Simulation summary

At the binary-encounter-Bethe (BEB) theory on Hartree-Fock orbitals with an ωB97M-V threshold level, gaseous WF5Cl (name: chloropentafluorotungsten) (remark: not checked against measurements; Hartree-Fock's electronic state may differ from DFT's) shows a σ_ion (total, electron impact, 200 eV) of 9.39 Å², a σ_ion (total, electron impact, 500 eV) of 6.19 Å² and a σ_ion (total, electron impact, 1000 eV) of 3.94 Å². At the binary-encounter-Bethe (BEB) theory on Hartree-Fock orbitals with an ωB97M-V threshold level, gaseous POF (name: fluorooxophosphorus) (remark: not checked against measurements) shows a σ_ion (total, electron impact, 200 eV) of 4.17 Å², a σ_ion (total, electron impact, 500 eV) of 2.63 Å² and a σ_ion (total, electron impact, 1000 eV) of 1.64 Å². According to binary-encounter-Bethe (BEB) theory on Hartree-Fock orbitals with an ωB97M-V threshold, gaseous AlF(OH)2 (name: fluorodihydroxoaluminium) (remark: not checked against measurements) has a σ_ion (total, electron impact, 200 eV) of 5.75 Å², a σ_ion (total, electron impact, 500 eV) of 3.65 Å² and a σ_ion (total, electron impact, 1000 eV) of 2.28 Å². According to binary-encounter-Bethe (BEB) theory on Hartree-Fock orbitals with an ωB97M-V threshold, gaseous CF3O (name: trifluoromethoxy radical) (remark: not checked against measurements) has a σ_ion (total, electron impact, 200 eV) of 4.96 Å², a σ_ion (total, electron impact, 500 eV) of 3.38 Å² and a σ_ion (total, electron impact, 1000 eV) of 2.18 Å². At the binary-encounter-Bethe (BEB) theory on Hartree-Fock orbitals with an ωB97M-V threshold level, gaseous PbF4 (name: lead tetrafluoride) (remark: not checked against measurements; too low, as an outer core shell is left out) shows a σ_ion (total, electron impact, 200 eV) of 6.20 Å², a σ_ion (total, electron impact, 500 eV) of 4.13 Å² and a σ_ion (total, electron impact, 1000 eV) of 2.64 Å². At the binary-encounter-Bethe (BEB) theory on Hartree-Fock orbitals with an ωB97M-V threshold level, gaseous AsOF2 (name: difluorooxoarsenic) (remark: not checked against measurements; its ionization threshold is unsure) shows a σ_ion (total, electron impact, 200 eV) of 5.10 Å², a σ_ion (total, electron impact, 500 eV) of 3.31 Å² and a σ_ion (total, electron impact, 1000 eV) of 2.09 Å². According to binary-encounter-Bethe (BEB) theory on Hartree-Fock orbitals with an ωB97M-V threshold, gaseous BrF5 (name: bromine pentafluoride) (remark: not checked against measurements) has a σ_ion (total, electron impact, 200 eV) of 7.00 Å², a σ_ion (total, electron impact, 500 eV) of 4.74 Å² and a σ_ion (total, electron impact, 1000 eV) of 3.05 Å². At the binary-encounter-Bethe (BEB) theory on Hartree-Fock orbitals with an ωB97M-V threshold level, gaseous CF3CH2CF3 (name: 1,1,1,3,3,3-hexafluoropropane) (remark: not checked against measurements; its ionization threshold is unsure) shows a σ_ion (total, electron impact, 200 eV) of 9.46 Å², a σ_ion (total, electron impact, 500 eV) of 6.38 Å² and a σ_ion (total, electron impact, 1000 eV) of 4.09 Å². At the binary-encounter-Bethe (BEB) theory on Hartree-Fock orbitals with an ωB97M-V threshold level, gaseous FNO (name: nitrosyl fluoride) (remark: not checked against measurements) shows a σ_ion (total, electron impact, 200 eV) of 3.34 Å², a σ_ion (total, electron impact, 500 eV) of 2.22 Å² and a σ_ion (total, electron impact, 1000 eV) of 1.42 Å². At the binary-encounter-Bethe (BEB) theory on Hartree-Fock orbitals with an ωB97M-V threshold level, gaseous B(OH)3 (name: trihydroxyborane) (remark: not checked against measurements) shows a σ_ion (total, electron impact, 200 eV) of 5.84 Å², a σ_ion (total, electron impact, 500 eV) of 3.68 Å² and a σ_ion (total, electron impact, 1000 eV) of 2.30 Å². According to binary-encounter-Bethe (BEB) theory on Hartree-Fock orbitals with an ωB97M-V threshold, gaseous XeF2 (name: xenon difluoride) (remark: not checked against measurements) has a σ_ion (total, electron impact, 200 eV) of 5.26 Å², a σ_ion (total, electron impact, 500 eV) of 3.31 Å² and a σ_ion (total, electron impact, 1000 eV) of 2.07 Å². According to binary-encounter-Bethe (BEB) theory on Hartree-Fock orbitals with an ωB97M-V threshold, gaseous IrOF4 (name: tetrafluorooxoiridium) (remark: not checked against measurements; its ionization threshold is unsure; Hartree-Fock's electronic state may differ from DFT's) has a σ_ion (total, electron impact, 200 eV) of 8.02 Å², a σ_ion (total, electron impact, 500 eV) of 5.43 Å² and a σ_ion (total, electron impact, 1000 eV) of 3.49 Å².